At the r2SCAN level, Mn4AlN5 (R-3m) shows a maximum local magnetic moment of 3.31 Bohr magnetons, a magnetization of 0.00 T, a magnitude of the spin polarization at the Fermi level of 0.00 % and a min(E_non-FM) − E_FM of -107 meV per magnetic atom.
At the r2SCAN level, Re5W3Zr4 (#38) shows a formation energy per atom of -0.31 eV atom⁻¹.